First-principles data

intermetallic Th2Al (101) in I4/mcm, no. 140, 13.5 Å film; DFT (LDA) (remark: doubtful: it includes the strain energy of another functional's geometry); E_surf: 1.47 J/m2
TiCoSi (titanium cobalt silicide) in P-62m, no. 189, (10-10) facet, 10.3 Å film; CHGNet 0.3.0 (machine-learned potential); E_surf: 1.74 J/m2
Ta2AsP (010) in Imm2, no. 44, 5.1 Å film; DFT (r2SCAN) (remark: doubtful: it includes the strain energy of another functional's geometry); E_surf: 2.75 J/m2
intermetallic Ru2CuAl (100) in Pmn21, no. 31, 4.3 Å film; DFT (PBE) (remark: doubtful: it includes the strain energy of another functional's geometry); E_surf: 1.52 J/m2